Computed values

1. Mo in Im-3m, cleavage fracture on a (100) plane decorated with S_Mo substitutional defects, S areal density 2.52 nm⁻², i.e. 1 per 4 in-plane primitive cells, uncharged cell, interlayer spacing 1.58 Å at the cut: r2SCAN+rVV10 on r2SCAN geometries (remark: not checked against measurements; r2SCAN probably overstates the clean faces' magnetism) change in work of separation per S solute atom vs. the undoped crystal, without surface relaxation -3.04 eV, ideal cleavage strength (rigid separation, estimated at the opening where the r2SCAN stress peaks) 39.2 GPa, estimated change in peak cohesive stress (σ_max − σ_max,pure)/σ_max,pure at the r2SCAN peak-traction opening -12.2 %